With optB88-vdW, we obtain for In5GaAlN7 (Cm) a theoretical energy gap between occupied and unoccupied states of 0.047 eV. Calculations on the point defect I_Te (site 4 of 4) in Sb₂SeTe₂ (No. 8) (12.5% I) with revPBE+D3(BJ) yield a theoretical energy gap between occupied and unoccupied states of 0.000 eV. Calculations on rhombohedral antimony telluride (No. 166) with rev-vdW-DF2 yield a theoretical energy gap between occupied and unoccupied states of 0.026 eV. With DFT-PBE, we obtain for Sb substituting for Ge (next to 4 Si) in SnSi3Ge4 (Amm2) (1 in 16) a theoretical energy gap between occupied and unoccupied states of 0.000 eV. With HSE06@PBE, we obtain for the point defect Bi_Ta in ordered LiTa₀.₅Nb₀.₅O₃ (No. 38) (1 in 4) a theoretical energy gap between occupied and unoccupied states of 2.941 eV. Calculations on Nb substituting for Hf (next to 6 S) in Hf2S3Se (P3m1) (under -1.5% of biaxial strain in the (0001) plane, 1 in 8) with vdW-DF-cx yield a theoretical energy gap between occupied and unoccupied states of 0.000 eV. Calculations on the neutral point defect V_Ga (site 2 of 3) in In₃Ga₃As₅Sb (No. 156) (36-atom cell) with PBEsol+D3(BJ) (remark: doubtful: the moment doesn't fit the electron count, so bands are partly filled on this k-mesh) yield a theoretical energy gap between occupied and unoccupied states of 0.000 eV. With DFT-PBE, we obtain for the point defect As_Ge in ordered Ge₀.₂₅Si₀.₇₅ (No. 160) (under +4.5% of biaxial strain in the (0001) plane ({111} on the underlying cubic axes), 6.25% As) a theoretical energy gap between occupied and unoccupied states of 0.000 eV.